Calculated properties

HSE06 + spin-orbit coupling run on Al0.1875Ga0.8125N/Al0.375Ga0.625N on Al0.1875Ga0.8125N(10−10) finished: conduction band discontinuity ΔEc (positive if higher in the second layer) = 0.182 eV, theoretical Eg(first layer) = 3.62 eV, theoretical Eg(second layer) = 3.94 eV
r²SCAN+rVV10 run on GaF3(10-14) (R-3c)/HfO2(110) (Pca2_1) stack, coincidence cell 3 finished: ideal work of separation (W_sep) = 2.54 J/m², minimum distance across the interface d_min = 1.89 angstrom, interface dipole potential = 4.26 eV
r²SCAN+rVV10 run on SrMg2Bi2(0001) (P-3m1)/VFeSb(110) (F-43m) stack finished: ideal work of separation (W_sep) = 1.45 J/m², minimum distance across the interface d_min = 2.50 angstrom, interface dipole potential = -1.04 eV
r²SCAN+rVV10 run on Li2CN2(101) (I4/mmm)/Mg2V2O7(001) (P-1) stack finished: ideal work of separation (W_sep) = 0.766 J/m², minimum distance across the interface d_min = 1.88 angstrom, interface dipole potential = -0.711 eV
r²SCAN+rVV10 run on PbSb2O6(10-12) (P-31m)/Si(100) (Fd-3m) stack finished: ideal work of separation (W_sep) = 2.35 J/m², minimum distance across the interface d_min = 1.67 angstrom, interface dipole potential = 0.115 eV
r²SCAN run on CsAlO2 (Fd-3m) finished: strain ε of the best symmetry-retaining coincidence lattice with Si(111) = 16.0 %, area of the smallest cell lattice-matched to silicon (111) to within 2% = 116 Å², misfit strain for the best simple symmetry-preserving match to Si(111) = 16.0 %, strain ε at the optimal simple lattice match with Si(111) = 16.0 %
r²SCAN+rVV10 run on Ta2C(0001) (P-3m1)/TlAlF4(001) (P4/mmm) stack (remark: this method failed a lab check: work of separation) finished: ideal work of separation (W_sep) = 0.530 J/m²
r²SCAN+rVV10 run on Mn2Au(110) (I4/mmm)/InSe(0001) (P6_3/mmc) stack finished: minimum distance across the interface d_min = 2.49 angstrom
r²SCAN+rVV10 run on Au(110) (Fm-3m)/Mg3BN3(10-12) (P6_3/mmc) stack finished: minimum distance across the interface d_min = 2.10 angstrom, interface dipole potential = 0.0710 eV
r²SCAN+rVV10 run on Sc3SbTe2 (Immm) finished: formation energy from the elements = -1.3 eV per atom
r²SCAN+rVV10 with HSE06 band edges run on P6/mmm SrPd5(10-10) on F-43m InP(110) (remark: this method failed a lab check: a barrier's change between two metals on one substrate) finished: Schottky barrier Φn = 0.342 eV, Schottky barrier Φp = 1.04 eV
r²SCAN run on Sr3In2Ge (Cmcm) finished: net spin moment = 0.0 μ_B/atom